Relaxed structures from a DFT study of Al(CH3)2ClI adsorbed on Al-terminated D023-ZrAl3(110)

They can include metastable forms and reference structures, such as a clean host or a free molecule. Learned potentials proposed many of the starting structures, and made any amorphous part.

A slab (Al67C2ClH6IZr18), relaxed in rev-vdW-DF2 with the first 48 atoms held:
95
Lattice="12.1265 0 0 -0.2084 12.1247 0 0 0 27.5" pbc="T T F"
Al 6.063 0 6
Al 0.993 1.01 6
Al 8.05 2.021 6
Al 2.979 3.031 6
Al 10.036 4.042 6
Al 4.966 5.052 6
Al -0.104 6.062 6
Al 6.952 7.073 6
Al 1.882 8.083 6
Al 8.938 9.094 6
Al 3.869 10.104 6
Al 10.925 11.114 6
Al 3.529 0.505 7.417
Zr 10.662 1.439 7.417
Zr 5.437 2.602 7.417
Al 0.444 3.537 7.417
Al 7.502 4.546 7.417
Zr 2.508 5.481 7.417
Zr 9.41 6.644 7.417
Al 4.416 7.579 7.417
Al 11.474 8.588 7.417
Zr 6.481 9.523 7.417
Zr 1.256 10.685 7.417
Al 8.389 11.62 7.417
Al 6.063 0 8.834
Al 0.993 1.01 8.834
Al 8.05 2.021 8.834
Al 2.979 3.031 8.834
Al 10.036 4.042 8.834
Al 4.966 5.052 8.834
Al -0.104 6.062 8.834
Al 6.952 7.073 8.834
Al 1.882 8.083 8.834
Al 8.938 9.094 8.834
Al 3.869 10.104 8.834
Al 10.925 11.114 8.834
Zr 3.451 0.581 10.25
Al 10.584 1.516 10.25
Al 5.515 2.525 10.25
Zr 0.522 3.46 10.25
Zr 7.423 4.623 10.25
Al 2.43 5.558 10.25
Al 9.488 6.567 10.25
Zr 4.495 7.502 10.25
Zr 11.396 8.665 10.25
Al 6.403 9.599 10.25
Al 1.334 10.608 10.25
Zr 8.467 11.543 10.25
Al 8.05 2.02 11.587
Al 10.037 4.045 11.586
Al 12.019 6.061 11.586
Al 1.881 8.083 11.587
Al 3.871 10.104 11.581
Al 5.855 12.121 11.582
Al 1.011 1.029 11.722
Al 2.961 3.013 11.722
Al 4.964 5.05 11.69
Al 6.939 7.06 11.708
Al 8.949 9.105 11.703
Al 10.928 11.118 11.684
Zr 10.652 1.461 13.041
Zr 5.446 2.581 13.041
Zr 2.487 5.491 13.043
Zr 9.409 6.643 13.04
Zr 1.276 10.677 13.041
Zr 6.484 9.518 13.05
Al 3.471 0.56 13.424
Al 0.497 3.484 13.418
Al 7.419 4.632 13.433
Al 4.506 7.495 13.449
Al 11.389 8.668 13.417
Al 8.472 11.536 13.423
Al 8.05 2.021 14.234
Al 10.021 4.058 14.236
Al 12.005 6.078 14.238
Al 1.882 8.083 14.235
Al 3.879 10.092 14.228
Al 5.868 12.113 14.229
Al 1.009 1.03 14.54
Al 2.959 3.013 14.539
Al 4.928 5.011 14.466
Al 10.961 11.153 14.463
Al 6.967 7.08 14.628
Al 8.934 9.085 14.6
H 5.757 10.075 16.726
Cl 6.818 6.665 16.998
I 9.447 9.437 17.324
C 5.695 9.841 17.801
H 4.684 9.447 18.001
Al 7.066 8.547 18.315
H 5.803 10.786 18.358
H 8.272 7.153 20.118
C 7.456 7.89 20.114
H 6.567 7.407 20.553
H 7.746 8.715 20.783

A slab (Al67C2ClH6IZr18), relaxed in rev-vdW-DF2 with the first 48 atoms held:
95
Lattice="12.1265 0 0 -0.2084 12.1247 0 0 0 27.5" pbc="T T F"
Al 6.063 0 6
Al 0.993 1.01 6
Al 8.05 2.021 6
Al 2.979 3.031 6
Al 10.036 4.042 6
Al 4.966 5.052 6
Al -0.104 6.062 6
Al 6.952 7.073 6
Al 1.882 8.083 6
Al 8.938 9.094 6
Al 3.869 10.104 6
Al 10.925 11.114 6
Al 3.529 0.505 7.417
Zr 10.662 1.439 7.417
Zr 5.437 2.602 7.417
Al 0.444 3.537 7.417
Al 7.502 4.546 7.417
Zr 2.508 5.481 7.417
Zr 9.41 6.644 7.417
Al 4.416 7.579 7.417
Al 11.474 8.588 7.417
Zr 6.481 9.523 7.417
Zr 1.256 10.685 7.417
Al 8.389 11.62 7.417
Al 6.063 0 8.834
Al 0.993 1.01 8.834
Al 8.05 2.021 8.834
Al 2.979 3.031 8.834
Al 10.036 4.042 8.834
Al 4.966 5.052 8.834
Al -0.104 6.062 8.834
Al 6.952 7.073 8.834
Al 1.882 8.083 8.834
Al 8.938 9.094 8.834
Al 3.869 10.104 8.834
Al 10.925 11.114 8.834
Zr 3.451 0.581 10.25
Al 10.584 1.516 10.25
Al 5.515 2.525 10.25
Zr 0.522 3.46 10.25
Zr 7.423 4.623 10.25
Al 2.43 5.558 10.25
Al 9.488 6.567 10.25
Zr 4.495 7.502 10.25
Zr 11.396 8.665 10.25
Al 6.403 9.599 10.25
Al 1.334 10.608 10.25
Zr 8.467 11.543 10.25
Al 8.046 2.018 11.57
Al 10.036 4.042 11.614
Al -0.105 6.064 11.566
Al 1.884 8.087 11.579
Al 3.87 10.104 11.586
Al 5.854 12.122 11.586
Al 0.995 1.016 11.686
Al 2.976 3.028 11.687
Al 4.985 5.068 11.726
Al 6.944 7.056 11.723
Al 8.951 9.102 11.719
Al 10.91 11.098 11.72
Zr 10.642 1.443 13.027
Zr 5.446 2.592 13.049
Zr 2.502 5.497 13.035
Zr 6.472 9.526 13.047
Zr 1.264 10.679 13.047
Zr 9.427 6.632 13.053
Al 3.424 0.604 13.419
Al 0.51 3.463 13.365
Al 7.473 4.586 13.445
Al 4.482 7.518 13.422
Al 11.414 8.655 13.419
Al 8.446 11.551 13.409
Al 8.048 2 14.208
Al -0.098 6.073 14.198
Al 1.888 8.089 14.224
Al 3.868 10.117 14.235
Al 5.839 12.121 14.234
Al 10.08 4.027 14.374
Al 0.911 0.976 14.534
Al 3.011 3.102 14.533
Al 4.985 5.065 14.545
Al 6.951 7.052 14.539
Al 8.949 9.097 14.536
Al 10.902 11.107 14.54
H 1.342 5.718 16.767
Cl 10.195 3.715 16.853
I 1.816 2.074 17.075
C 0.841 5.668 17.746
H 0.118 6.499 17.797
Al -0.033 3.95 18.079
H 1.612 5.851 18.513
H 11.304 2.131 19.728
C 11.695 3.155 19.819
H 10.935 3.753 20.347
H 0.465 3.119 20.457

A slab (Al67C2ClH6IZr18), relaxed in rev-vdW-DF2 with the first 48 atoms held:
95
Lattice="12.1265 0 0 -0.2084 12.1247 0 0 0 27.5" pbc="T T F"
Al 6.063 0 6
Al 0.993 1.01 6
Al 8.05 2.021 6
Al 2.979 3.031 6
Al 10.036 4.042 6
Al 4.966 5.052 6
Al -0.104 6.062 6
Al 6.952 7.073 6
Al 1.882 8.083 6
Al 8.938 9.094 6
Al 3.869 10.104 6
Al 10.925 11.114 6
Al 3.529 0.505 7.417
Zr 10.662 1.439 7.417
Zr 5.437 2.602 7.417
Al 0.444 3.537 7.417
Al 7.502 4.546 7.417
Zr 2.508 5.481 7.417
Zr 9.41 6.644 7.417
Al 4.416 7.579 7.417
Al 11.474 8.588 7.417
Zr 6.481 9.523 7.417
Zr 1.256 10.685 7.417
Al 8.389 11.62 7.417
Al 6.063 0 8.834
Al 0.993 1.01 8.834
Al 8.05 2.021 8.834
Al 2.979 3.031 8.834
Al 10.036 4.042 8.834
Al 4.966 5.052 8.834
Al -0.104 6.062 8.834
Al 6.952 7.073 8.834
Al 1.882 8.083 8.834
Al 8.938 9.094 8.834
Al 3.869 10.104 8.834
Al 10.925 11.114 8.834
Zr 3.451 0.581 10.25
Al 10.584 1.516 10.25
Al 5.515 2.525 10.25
Zr 0.522 3.46 10.25
Zr 7.423 4.623 10.25
Al 2.43 5.558 10.25
Al 9.488 6.567 10.25
Zr 4.495 7.502 10.25
Zr 11.396 8.665 10.25
Al 6.403 9.599 10.25
Al 1.334 10.608 10.25
Zr 8.467 11.543 10.25
Al 8.051 2.024 11.581
Al 10.036 4.042 11.587
Al 12.021 6.06 11.587
Al 1.885 8.084 11.586
Al 3.869 10.103 11.587
Al 5.852 12.123 11.582
Al 1.005 1.025 11.708
Al 2.966 3.019 11.72
Al 4.978 5.065 11.72
Al 6.939 7.061 11.707
Al 8.947 9.102 11.71
Al 10.917 11.106 11.71
Zr 10.662 1.442 13.047
Zr 5.45 2.588 13.042
Zr 2.493 5.495 13.044
Zr 9.407 6.64 13.044
Zr 6.48 9.522 13.049
Zr 1.263 10.687 13.039
Al 3.473 0.566 13.413
Al 0.501 3.486 13.409
Al 7.439 4.599 13.409
Al 4.467 7.522 13.407
Al 11.365 8.696 13.483
Al 8.503 11.508 13.512
Al 8.057 2.009 14.226
Al 10.034 4.042 14.236
Al 12.011 6.077 14.236
Al 1.867 8.094 14.235
Al 3.869 10.105 14.235
Al 5.867 12.117 14.229
Al 1.019 1.043 14.504
Al 2.974 3.028 14.528
Al 4.968 5.056 14.525
Al 6.917 7.041 14.498
Al 8.896 9.04 14.669
Al 10.983 11.156 14.661
H 8.152 0.002 16.56
Cl 8.801 8.678 17.046
I 11.456 11.223 17.422
C 7.744 11.922 17.626
H 6.7 11.574 17.709
H 8.033 0.753 18.168
Al 8.993 10.586 18.325
C 9.155 10.002 20.182
H 9.922 9.223 20.306
H 8.2 9.591 20.547
H 9.423 10.842 20.841

A slab (Al67C2ClH6IZr18), relaxed in rev-vdW-DF2 with the first 48 atoms held:
95
Lattice="12.1265 0 0 -0.2084 12.1247 0 0 0 27.5" pbc="T T F"
Al 6.063 0 6
Al 0.993 1.01 6
Al 8.05 2.021 6
Al 2.979 3.031 6
Al 10.036 4.042 6
Al 4.966 5.052 6
Al -0.104 6.062 6
Al 6.952 7.073 6
Al 1.882 8.083 6
Al 8.938 9.094 6
Al 3.869 10.104 6
Al 10.925 11.114 6
Al 3.529 0.505 7.417
Zr 10.662 1.439 7.417
Zr 5.437 2.602 7.417
Al 0.444 3.537 7.417
Al 7.502 4.546 7.417
Zr 2.508 5.481 7.417
Zr 9.41 6.644 7.417
Al 4.416 7.579 7.417
Al 11.474 8.588 7.417
Zr 6.481 9.523 7.417
Zr 1.256 10.685 7.417
Al 8.389 11.62 7.417
Al 6.063 0 8.834
Al 0.993 1.01 8.834
Al 8.05 2.021 8.834
Al 2.979 3.031 8.834
Al 10.036 4.042 8.834
Al 4.966 5.052 8.834
Al -0.104 6.062 8.834
Al 6.952 7.073 8.834
Al 1.882 8.083 8.834
Al 8.938 9.094 8.834
Al 3.869 10.104 8.834
Al 10.925 11.114 8.834
Zr 3.451 0.581 10.25
Al 10.584 1.516 10.25
Al 5.515 2.525 10.25
Zr 0.522 3.46 10.25
Zr 7.423 4.623 10.25
Al 2.43 5.558 10.25
Al 9.488 6.567 10.25
Zr 4.495 7.502 10.25
Zr 11.396 8.665 10.25
Al 6.403 9.599 10.25
Al 1.334 10.608 10.25
Zr 8.467 11.543 10.25
Al 8.051 2.024 11.582
Al 10.037 4.041 11.587
Al 12.021 6.06 11.586
Al 1.884 8.085 11.587
Al 3.869 10.103 11.586
Al 5.852 12.123 11.581
Al 1.005 1.024 11.707
Al 2.967 3.019 11.72
Al 4.978 5.066 11.72
Al 6.938 7.06 11.709
Al 8.947 9.101 11.71
Al 10.917 11.106 11.71
Zr 10.663 1.441 13.049
Zr 5.452 2.589 13.042
Zr 2.494 5.496 13.044
Zr 9.408 6.637 13.04
Zr 6.478 9.523 13.046
Zr 1.261 10.688 13.042
Al 3.475 0.566 13.409
Al 0.502 3.488 13.407
Al 7.439 4.601 13.413
Al 4.469 7.522 13.409
Al 11.365 8.695 13.483
Al 8.503 11.509 13.512
Al 8.057 2.009 14.229
Al 10.035 4.041 14.236
Al 12.011 6.077 14.235
Al 1.868 8.095 14.236
Al 3.868 10.106 14.235
Al 5.867 12.118 14.226
Al 1.025 1.047 14.498
Al 2.975 3.029 14.525
Al 4.969 5.058 14.528
Al 6.92 7.046 14.504
Al 8.897 9.036 14.662
Al 10.98 11.158 14.667
H 7.919 12.11 16.557
Cl 11.365 11.237 17.041
I 8.807 8.597 17.426
C 8.339 0.192 17.619
H 8.698 1.233 17.692
H 7.385 0.126 18.166
Al 9.457 11.06 18.322
C 10.042 10.898 20.179
H 10.817 10.127 20.303
H 10.458 11.851 20.542
H 9.201 10.635 20.839

A slab (Al67C2ClH6IZr18), relaxed in rev-vdW-DF2 with the first 48 atoms held:
95
Lattice="12.1265 0 0 -0.2084 12.1247 0 0 0 27.5" pbc="T T F"
Al 6.063 0 6
Al 0.993 1.01 6
Al 8.05 2.021 6
Al 2.979 3.031 6
Al 10.036 4.042 6
Al 4.966 5.052 6
Al -0.104 6.062 6
Al 6.952 7.073 6
Al 1.882 8.083 6
Al 8.938 9.094 6
Al 3.869 10.104 6
Al 10.925 11.114 6
Al 3.529 0.505 7.417
Zr 10.662 1.439 7.417
Zr 5.437 2.602 7.417
Al 0.444 3.537 7.417
Al 7.502 4.546 7.417
Zr 2.508 5.481 7.417
Zr 9.41 6.644 7.417
Al 4.416 7.579 7.417
Al 11.474 8.588 7.417
Zr 6.481 9.523 7.417
Zr 1.256 10.685 7.417
Al 8.389 11.62 7.417
Al 6.063 0 8.834
Al 0.993 1.01 8.834
Al 8.05 2.021 8.834
Al 2.979 3.031 8.834
Al 10.036 4.042 8.834
Al 4.966 5.052 8.834
Al -0.104 6.062 8.834
Al 6.952 7.073 8.834
Al 1.882 8.083 8.834
Al 8.938 9.094 8.834
Al 3.869 10.104 8.834
Al 10.925 11.114 8.834
Zr 3.451 0.581 10.25
Al 10.584 1.516 10.25
Al 5.515 2.525 10.25
Zr 0.522 3.46 10.25
Zr 7.423 4.623 10.25
Al 2.43 5.558 10.25
Al 9.488 6.567 10.25
Zr 4.495 7.502 10.25
Zr 11.396 8.665 10.25
Al 6.403 9.599 10.25
Al 1.334 10.608 10.25
Zr 8.467 11.543 10.25
Al 8.045 2.022 11.584
Al 10.034 4.04 11.566
Al 12.021 6.062 11.615
Al 1.89 8.082 11.569
Al 3.874 10.105 11.585
Al 5.855 12.122 11.587
Al 1.01 1.032 11.721
Al 2.963 3.021 11.722
Al 4.974 5.063 11.715
Al 6.94 7.062 11.71
Al 8.953 9.104 11.711
Al 10.925 11.115 11.693
Zr 10.651 1.454 13.043
Zr 5.44 2.589 13.045
Zr 2.496 5.495 13.044
Zr 9.406 6.634 13.029
Zr 1.277 10.68 13.032
Zr 6.489 9.52 13.057
Al 3.467 0.568 13.423
Al 0.486 3.508 13.433
Al 7.427 4.604 13.407
Al 4.484 7.515 13.411
Al 11.402 8.645 13.431
Al 8.478 11.521 13.475
Al 8.044 2.012 14.231
Al 10.013 4.049 14.206
Al 1.894 8.087 14.207
Al 3.882 10.104 14.235
Al 5.865 12.118 14.237
Al 12.005 6.089 14.383
Al 1.006 1.03 14.538
Al 2.957 3.029 14.54
Al 4.961 5.057 14.527
Al 6.944 7.048 14.512
Al 10.963 11.137 14.475
Al 8.96 9.048 14.651
H 0.515 9.731 16.643
Cl 9.037 8.994 17.047
I 11.796 6.016 17.204
C 0.245 9.736 17.711
H -0.081 10.759 17.966
Al 10.992 8.428 18.175
H 1.168 9.533 18.281
H 9.569 7.253 19.978
C 10.359 8.019 19.978
H 9.948 8.921 20.458
H 11.18 7.651 20.613
